Simulation summary

HSE06 hybrid DFT predicts that Ga2STe2 (Imm2, orthorhombic) has a formation energy per atom of -0.5 eV atom⁻¹.
PET-MAD-S 1.6 (machine-learned potential) predicts that NaLiTaNbTe4 (C2/m, monoclinic) has a formation energy per atom of -0.7 eV atom⁻¹.
WC predicts that CsRbCu2F6 (I422, tetragonal) (remark: doubtful: it includes the strain energy of another functional's geometry) has a formation energy per atom of -2.0 eV atom⁻¹.
rev-vdW-DF2 gives MgW4Ir5 (P4/mmm, tetragonal) (remark: doubtful: it includes the strain energy of another functional's geometry) a formation energy per atom of -0.3 eV atom⁻¹.
HSE06 hybrid DFT predicts that NbVO5 (Pmn2_1, orthorhombic) has a formation energy per atom of -2.5 eV atom⁻¹.
DFT-LDA predicts that Mg2Zn3CdSe4Te2 (Cm) has a formation energy per atom of -0.7 eV atom⁻¹.
r2SCAN meta-GGA gives CrRh2 (P6_3/mmc, hexagonal) a formation energy per atom of 0.0 eV atom⁻¹.
r²SCAN+SOC predicts that AgGeSiP3 (Cm, monoclinic) (remark: doubtful: it includes the strain energy of another functional's geometry) has a formation energy per atom of -0.1 eV atom⁻¹.